First-principles data

compound & symmetry & case & functional & remark & result \\
\hline
delafossite CuGaO2 & R-3m & bands: hse06, direction: fastest, kelvin: 300, field: 300, length: 50, screening: 0.161 & ensemble Monte Carlo (on r²SCAN's valleys corrected by HSE06, with an input set by hand) & with an input chosen by hand, with imaginary phonons left out & peak electron drift velocity 1.78 10⁷ cm/s; field required for 90% of maximum electron velocity 320 kV/cm; electron peak-velocity field 410 kV/cm; relative decrease in electron velocity between the peak-velocity field and twice that field 54 %; v$_{drift}$ (electrons, F = 300 kV/cm) 1.55 10⁷ cm/s; ensemble-averaged electron energy at a field strength of 300 kV/cm 0.097 eV \\
ZnGa2GeN4 & Pmn21 & bands: hse06, direction: fastest, kelvin: 300, field: 100, length: 50 & ensemble Monte Carlo (on r²SCAN's valleys corrected by HSE06) & - & peak electron drift velocity 3.14 10⁷ cm/s; field required for 90% of maximum electron velocity 130 kV/cm; electron peak-velocity field 190 kV/cm; relative decrease in electron velocity between the peak-velocity field and twice that field 35 %; v$_{drift}$ (electrons, F = 100 kV/cm) 2.49 10⁷ cm/s; ensemble-averaged electron energy at a field strength of 100 kV/cm 0.117 eV \\
Ga$_{2}$MgN$_{4}$Si & Pmn2$_{1}$ & bands: hse06, direction: fastest, kelvin: 300, field: 300, length: 50 & ensemble Monte Carlo (on r²SCAN's valleys corrected by HSE06) & - & peak electron drift velocity 2.75 10⁷ cm/s; field required for 90% of maximum electron velocity 230 kV/cm; electron peak-velocity field 330 kV/cm; relative decrease in electron velocity between the peak-velocity field and twice that field 33 %; v$_{drift}$ (electrons, F = 300 kV/cm) 2.73 10⁷ cm/s; ensemble-averaged electron energy at a field strength of 300 kV/cm 0.369 eV \\
CsRbS$_{3}$Sn & C2/m & bands: r2scan, direction: fastest, kelvin: 300, field: 100, length: 50 & Monte Carlo on r²SCAN's valleys & - & peak electron drift velocity 0.45 10⁷ cm/s; field required for 90% of maximum electron velocity 630 kV/cm; v$_{drift}$ (electrons, F = 100 kV/cm) 0.19 10⁷ cm/s; ensemble-averaged electron energy at a field strength of 100 kV/cm 0.066 eV; mean electron velocity over the first 50 nm of travel (E = 100 kV/cm) 0.19 10⁷ cm/s; Monte Carlo electron mobility along the field 22 cm2/V·s \\
CaLaAlO4 & I4mm & bands: r2scan, direction: fastest, kelvin: 300, field: 300, length: 50 & Monte Carlo on r²SCAN's valleys & - & peak electron drift velocity 1.46 10⁷ cm/s; field required for 90% of maximum electron velocity 860 kV/cm; v$_{drift}$ (electrons, F = 300 kV/cm) 0.84 10⁷ cm/s; ensemble-averaged electron energy at a field strength of 300 kV/cm 0.059 eV; mean electron velocity over the first 50 nm of travel (E = 300 kV/cm) 0.825 10⁷ cm/s; Monte Carlo electron mobility along the field 56 cm2/V·s \\
ordered InSe$_{0.5}$S$_{0.5}$ & P-6m2 & - & ensemble Monte Carlo (on r²SCAN's valleys corrected by HSE06) & - & peak electron drift velocity 1.39 10⁷ cm/s; field required for 90% of maximum electron velocity 19 kV/cm; Monte Carlo electron mobility along the field 1000 cm2/V·s; ensemble-averaged electron energy at a field strength of 20 kV/cm 0.094 eV; mean electron velocity over the first 50 nm of travel (E = 20 kV/cm) 1.15 10⁷ cm/s; v$_{drift}$ (electrons, F = 20 kV/cm) 1.29 10⁷ cm/s \\
Li2ThN2 & P-3m1 & bands: hse06, direction: fastest, kelvin: 300, field: 100, length: 50, height: 1.0 & ensemble Monte Carlo (on r²SCAN's valleys corrected by HSE06, with an input set by hand) & with an input chosen by hand & peak electron drift velocity 0.968 10⁷ cm/s; field required for 90% of maximum electron velocity 670 kV/cm; relative decrease in electron velocity between the peak-velocity field and twice that field 13 %; v$_{drift}$ (electrons, F = 100 kV/cm) 0.36 10⁷ cm/s; ensemble-averaged electron energy at a field strength of 100 kV/cm 0.046 eV; mean electron velocity over the first 50 nm of travel (E = 100 kV/cm) 0.35 10⁷ cm/s \\
As$_{2}$GeK$_{2}$ & Ibam & bands: hse06, direction: fastest, kelvin: 300, field: 70, length: 50, deformation: 0.5 & ensemble Monte Carlo (on r²SCAN's valleys corrected by HSE06, with an input set by hand) & with an input chosen by hand, with couplings borrowed from higher states, still rising where the simulation ends & peak electron drift velocity 0.17 10⁷ cm/s \\
Ag$_{2}$GeMgS$_{4}$ & I-4 & bands: hse06, direction: fastest, kelvin: 300, field: 100, length: 50, mass: 0.24, screening: 0.07 & ensemble Monte Carlo (on r²SCAN's valleys corrected by HSE06, with an input set by hand) & with an input chosen by hand & peak electron drift velocity 1.49 10⁷ cm/s; field required for 90% of maximum electron velocity 75 kV/cm; electron peak-velocity field 100 kV/cm; relative decrease in electron velocity between the peak-velocity field and twice that field 27 %; v$_{drift}$ (electrons, F = 100 kV/cm) 1.49 10⁷ cm/s; ensemble-averaged electron energy at a field strength of 100 kV/cm 0.220 eV \\
chalcopyrite copper aluminium diselenide & - & - & ensemble Monte Carlo (on r²SCAN's valleys corrected by HSE06) & - & peak electron drift velocity 1.77 10⁷ cm/s; mean electron velocity over the first 50 nm of travel (E = 100 kV/cm) 3.11 10⁷ cm/s; v$_{drift}$ (electrons, F = 100 kV/cm) 0.99 10⁷ cm/s \\
Ba$_{3}$GaN$_{3}$ & P6$_{3}$/m & - & ensemble Monte Carlo (on r²SCAN's valleys corrected by HSE06) & - & peak electron drift velocity 1.65 10⁷ cm/s; field required for 90% of maximum electron velocity 100 kV/cm; Monte Carlo electron mobility along the field 280 cm2/V·s; mean electron velocity over the first 50 nm of travel (E = 300 kV/cm) 1.74 10⁷ cm/s \\
SnGeO3 & R-3 & - & ensemble Monte Carlo (on r²SCAN's valleys corrected by HSE06) & with couplings borrowed from higher states, still rising where the simulation ends & peak electron drift velocity 1.062 10⁷ cm/s \\
BaCd$_{2}$O$_{3}$ & Imm2 & bands: hse06, direction: fastest, kelvin: 300, field: 300, length: 50, mass: 0.29 & ensemble Monte Carlo (on r²SCAN's valleys corrected by HSE06, with an input set by hand) & with an input chosen by hand & peak electron drift velocity 1.70 10⁷ cm/s; field required for 90% of maximum electron velocity 270 kV/cm; v$_{drift}$ (electrons, F = 300 kV/cm) 1.63 10⁷ cm/s; ensemble-averaged electron energy at a field strength of 300 kV/cm 0.262 eV; mean electron velocity over the first 50 nm of travel (E = 300 kV/cm) 1.59 10⁷ cm/s; Monte Carlo electron mobility along the field 100 cm2/V·s \\
Ag$_{2}$CdSSe$_{3}$Si & P1 & bands: hse06, direction: fastest, kelvin: 300, field: 100, length: 50 & ensemble Monte Carlo (on r²SCAN's valleys corrected by HSE06) & - & peak electron drift velocity 1.52 10⁷ cm/s; field required for 90% of maximum electron velocity 29 kV/cm; electron peak-velocity field 38 kV/cm; relative decrease in electron velocity between the peak-velocity field and twice that field 32 %; v$_{drift}$ (electrons, F = 100 kV/cm) 0.85 10⁷ cm/s; ensemble-averaged electron energy at a field strength of 100 kV/cm 0.838 eV \\
CaIn$_{2}$O$_{4}$ (calcium indate) & Fd-3m & - & ensemble Monte Carlo (on r²SCAN's valleys corrected by HSE06) & still rising where the simulation ends & peak electron drift velocity 2.32 10⁷ cm/s \\
ordered Mg$_{0.4}$Hg$_{0.2}$Zn$_{0.4}$Se & I-4m2 & - & ensemble Monte Carlo (on r²SCAN's valleys corrected by HSE06) & - & peak electron drift velocity 1.66 10⁷ cm/s; field required for 90% of maximum electron velocity 35 kV/cm; Monte Carlo electron mobility along the field 540 cm2/V·s; ensemble-averaged electron energy at a field strength of 20 kV/cm 0.065 eV; mean electron velocity over the first 50 nm of travel (E = 20 kV/cm) 0.79 10⁷ cm/s; v$_{drift}$ (electrons, F = 20 kV/cm) 0.965 10⁷ cm/s \\